AlAuPd in P-1, #2; r2SCAN; ρλ product along the least favorable axis 15.7 ×10⁻¹⁶ Ω m²
Hf6C5O in C2/m; r2SCAN; ρλ product along the least favorable axis 16.7 ×10⁻¹⁶ Ω m²
Y3As2Se in P-3m1, #164; r2SCAN; ρλ product along the least favorable axis 37.7 ×10⁻¹⁶ Ω m²
ZnPt14Pd in Amm2, #38; r2SCAN; ρλ product along the least favorable axis 14.7 ×10⁻¹⁶ Ω m²
SnRh6Nb in P4/mmm, #123; r2SCAN; ρλ product along the least favorable axis 18.0 ×10⁻¹⁶ Ω m²
MoSc5 in Cm, #8; r2SCAN; ρλ product along the least favorable axis 127 ×10⁻¹⁶ Ω m²
FeZrP in P4/nmm, #129; r2SCAN; ρλ product along the least favorable axis 43.3 ×10⁻¹⁶ Ω m²
PtMg2SrSi in I4mm, #107; r2SCAN; ρλ product along the least favorable axis 29.9 ×10⁻¹⁶ Ω m²
Mo2NbZr in P4/mmm, #123; r2SCAN; ρλ product along the least favorable axis 6.00 ×10⁻¹⁶ Ω m²
ordered Ba0.5Sr0.5Pd in Amm2, #38; r2SCAN; ρλ product along the least favorable axis 191 ×10⁻¹⁶ Ω m²
InMg2Y in P4/mmm, #123; r2SCAN; ρλ product along the least favorable axis 17.7 ×10⁻¹⁶ Ω m²
La5Pt2As in I4/mcm; r2SCAN; ρλ product along the least favorable axis 60.8 ×10⁻¹⁶ Ω m²
ordered Au3In0.5Al1.5 in P21/m, #11; r2SCAN; ρλ product along the least favorable axis 22.9 ×10⁻¹⁶ Ω m²
Fe2Ni6Pt in C2/m; r2SCAN; ρλ product along the least favorable axis 11.4 ×10⁻¹⁶ Ω m²; transport spin polarization P_t 76 %
Bi3In2Ba2 in C2/m, #12; r2SCAN+rVV10; ρλ product along the least favorable axis 370 ×10⁻¹⁶ Ω m²
AlCuNiHf in P63mc, #186; r2SCAN; ρλ product along the least favorable axis 23.6 ×10⁻¹⁶ Ω m²
Zr4C3 in C2/m, #12; r2SCAN; ρλ product along the least favorable axis 29.0 ×10⁻¹⁶ Ω m²
SnAgTb in P63mc, #186; r2SCAN; ρλ product along the least favorable axis 142 ×10⁻¹⁶ Ω m²
Zr5GeBi2 in Pbam, #55; r2SCAN; ρλ product along the least favorable axis 38.2 ×10⁻¹⁶ Ω m²
Cu2O2F in C2/c; r2SCAN; ρλ product along the least favorable axis 383 ×10⁻¹⁶ Ω m²
IrRh2Mn in I4/mmm, #139; r2SCAN; ρλ product along the least favorable axis 29.2 ×10⁻¹⁶ Ω m²
Ni2Ca3Si4 in C2/m, #12; r2SCAN; ρλ product along the least favorable axis 34.6 ×10⁻¹⁶ Ω m²
Al3AuLa3Ge2 in P-62m, #189; r2SCAN; ρλ product along the least favorable axis 37.5 ×10⁻¹⁶ Ω m²
FeCuZn4 in Cmmm; r2SCAN; ρλ product along the least favorable axis 12.1 ×10⁻¹⁶ Ω m²; transport spin polarization P_t 66 %